Computed values

optB88-vdW//rev-vdW-DF2 predicts that splitting of Ni(CO)* into Ni* and CO* on Si-terminated NiSi$_{2}$(111) precovered by 10.4 Si per square nanometre (1.15 nm² cell) (remark: the same calculation in rev-vdW-DF2 missed its lab check on clean surfaces' barriers; the surface itself rearranges; it binds differently on the clean surface; the clean surface's value is doubtful) has a ΔE$_{a}$,app (covered − clean), with gas-phase reference states of 0.24 eV. rev-vdW-DF2 gives the reaction Rh(acac)(CO)2* → Rh(acac)(CO)* + CO* on Rh(211) precovered with 1.7 acac per nm² (1.78 nm² cell, acac: acetylacetonate) (remark: this method missed its lab check on clean surfaces' barriers; it binds differently on the clean surface) a ΔE$_{a}$,app (covered − clean), with gas-phase reference states of 1.43 eV. RPBE//rev-vdW-DF2 gives the reaction SiCH3* → CH3* + Si* on Si-terminated TaSi2(10-12) precovered with 11.8 Si per nm² (1.53 nm² cell) (remark: the barrier may be too high, as the path starts above the reactants' lowest state) a ΔE$_{a}$,app (covered − clean), with gas-phase reference states of 0.71 eV. r²SCAN+rVV10//rev-vdW-DF2 predicts that the reaction chd* → cyclo[CH2CHCHCHCHCH]* + H* on Ru(0001) precovered with 1.3 cod per nm² (1.59 nm² cell, chd: 1,3-cyclohexadiene, cod: 1,5-cyclooctadiene) (remark: the same calculation in rev-vdW-DF2 missed its lab check on clean surfaces' barriers; the clean surface's cell may differ in width; the top lies below the separated reactants or products) has a ΔE$_{a}$,app (covered − clean), with gas-phase reference states of 0.46 eV. optB88-vdW//rev-vdW-DF2 predicts that the reaction Al(C2H5)3* → Al(C2H5)2* + C2H5* on Al-terminated γ-TiAl(110) precovered with 2.9 CH3CH(CH3)O per nm² (1.37 nm² cell) (remark: the same calculation in rev-vdW-DF2 missed its lab check on clean surfaces' barriers; the saddle has no imaginary mode on a rigid slab; it binds differently on the clean surface) has a ΔE$_{a}$,app (covered − clean), with gas-phase reference states of 0.04 eV. RPBE//rev-vdW-DF2 predicts that SiH$_{3}$CH$_{3}$* dissociation to SiH$_{2}$CH$_{3}$* + H* on the Ru/Si termination of CsCl-type RuSi(110), Si-precovered at 14.4 nm⁻² (0.97 nm² cell) (remark: it binds differently on the clean surface) has a ΔE$_{a}$,app (covered − clean), with gas-phase reference states of 1.60 eV. optB88-vdW//rev-vdW-DF2 gives the reaction SiH3* → SiH2* + H* on Si-terminated IrSi(011) (axes b < a < c) precovered with 15.3 Si per nm² (1.57 nm² cell) (remark: the same calculation in rev-vdW-DF2 missed its lab check on clean surfaces' barriers; the layer is metastable; the clean surface's value is doubtful) a ΔE$_{a}$,app (covered − clean), with gas-phase reference states of 0.69 eV. r²SCAN+rVV10//rev-vdW-DF2 gives RhF$_{3}$* dissociation to RhF$_{2}$* and F* on the Al/Rh-terminated RhAl(110) surface at a preadsorbed Cl coverage of 3.0 nm⁻² (1.01 nm² cell) (remark: the same calculation in rev-vdW-DF2 missed its lab check on clean surfaces' barriers; the saddle has no imaginary mode on a rigid slab; the saddle is mainly another motion than the bond's breaking; the clean surface's value is doubtful; further bonds break past the saddle) a ΔE$_{a}$,app (covered − clean), with gas-phase reference states of -0.74 eV.